We ran PBEsol on In2Hf (P4/mmm) and found that its electronic density of states near the Fermi level (within about 0.4 eV) is 0.681 states/eV per atom. We ran MS-B86bl on Ga at the Si position (6-fold site) in Au6BaSi8 (R-3) (1/16 substitution) (remark: doubtful: it includes the strain energy of another functional's geometry) and found that its substitution energy E_sub is 0.08 eV. We ran optB88-vdW on Re at the Nb position in 2H-niobium disulfide (P63/mmc) (25% Re-doped) and found that its electronic density of states near the Fermi level (within about 0.4 eV) is 0.643 states/eV per atom. We ran r2SCAN on Si at the In position in InCd2LiTe4 (I-42m) (1/4 substitution) (remark: doubtful: the moment doesn't fit the electron count, so bands are partly filled on this k-mesh) and found that its net spin magnetic moment per cell is 0.502 μ_B and its highest spin magnetic moment among all atomic sites is 0.090 μ_B. We ran HSE06 on Co5FeMn2Hf4 (C2/m) and found that its electronic density of states near the Fermi level (within about 0.4 eV) is 0.371 states/eV per atom, its spin polarization P close to the Fermi level is 4.25 % and its highest spin magnetic moment among all atomic sites is 3.240 μ_B. When Y2Ge3N4O3 (100) (P-421m) (7.8-Å-thick slab) is calculated with r²SCAN+D3(BJ), the electron affinity (EA) is 3.65 eV. When Cr at the vanadium position in VTiZr2N4 (R3m) (1/4 substitution) is calculated with HSE06 (remark: doubtful: the cell isn't fully relaxed), the substitution energy E_sub is -1.67 eV. We ran r²SCAN+rVV10 on a neutral Ga-on-P antisite in Al2Ga4PAs5 (R3) (48-atom supercell, referenced to the pure elements) and found that its defect formation energy is 2.64 eV. When ordered PtTeSe2.5S1.5 (P1) is calculated with rVV10, the E_f is -0.14 eV/atom. We ran PET-MAD-S 1.6 (machine-learned potential) on Pt8Si (I4/mmm) and found that its volume is 15.0 Å3/atom. We ran optB88-vdW on In2Hf4BN (10-10) (P-3m1) (14.4-Å-thick slab) and found that its electron work function is 3.87 eV. We ran PET-MAD-S 1.6 (machine-learned potential) on Ca6Cu2Au (P-31m) and found that its volume is 33.0 Å3/atom. When a neutral Zn vacancy in a sheet of ZnIn2S4 (28-atom cell) is calculated with LDA (remark: doubtful: the moment doesn't fit the electron count, so bands are partly filled on this k-mesh), the calculated energy separation between the highest filled and lowest empty states is 0.000 eV. When Al5Ir4Nb (101) (P4/mmm) (8.7-Å-thick slab) is calculated with rev-vdW-DF2, the electron work function is 4.48 eV. When a (11-20) film of Pt2NiAg (about 8 Å thick) is calculated with PBEsol, the a is 4.735 Å, the b-axis lattice constant is 9.007 Å, the average distance from each atom to its closest neighbor is 2.566 Å and the vertical distance between the top and bottom atoms is 7.166 Å. When Ba2SrCa (F-43m) is calculated with r²SCAN+SOC, the electronic density of states near the Fermi level (within about 0.4 eV) is 1.391 states/eV per atom. When the (010) surface of EuF3 (Pnma) (10.5 Å film) is calculated with PBEsol, the electron work function is 7.70 eV. When neutral Li at an interstitial site in lutetium fluoride (LuF3) (Pm-3m) (periodic cell with 32 atoms) is calculated with r²SCAN+D3(BJ), the net spin magnetic moment per cell is 1 μ_B and the highest spin magnetic moment among all atomic sites is 0.021 μ_B. We ran PBEsol on a (110) film of YMnAu4 (about 8 Å thick, with Cu for the outermost Au) and found that its average distance from each atom to its closest neighbor is 2.657 Å, its vertical distance between the top and bottom atoms is 5.113 Å and its first-neighbor distance from a substitutional site to the film's host atoms is 2.521 Å. When ordered NaSbSe0.5S1.5 (Pm) is calculated with HSE06, the E_f is -0.66 eV/atom. When WCa2O5 (C2) is calculated with r2SCAN, the volume is 15.0 Å3/atom. We ran r2SCAN on AuLa (001) (Pnma) (8.9-Å-thick slab) and found that its electronic density of states near the Fermi level (within about 0.2 eV) is 0.966 states/eV per atom. When VAs4 (C2/c) is calculated with r2SCAN, the electronic density of states near the Fermi level (within about 0.4 eV) is 0.474 states/eV per atom. When Ru at the Cu position in tetragonal copper cadmium germanium selenide (25% Ru-doped) is calculated with PBEsol, the calculated energy separation between the highest filled and lowest empty states is 0.000 eV.